Calculated properties

| Compound | Case | Functional | Remark | Activation barrier from the adsorbed reactant [eV] |
|---|---|---|---|---|
| the reaction C2* → 2 C* on Ru(0001) precovered with 11.8 F per nm² | 1.02 nm² cell | optB88-vdW//rev-vdW-DF2 | the same calculation in rev-vdW-DF2 missed its lab check on clean surfaces' barriers; the layer rearranges into a higher form than its reference, and a lower one may exist; the barrier may be too high, as the path starts above the reactants' lowest state | 1.88 |
| loss of a C atom from CCCC* to the Mo(321) surface, leaving CCC* + C* | - | rev-vdW-DF2 | this method missed its lab check; the saddle has no imaginary mode on a rigid slab | 1.04 |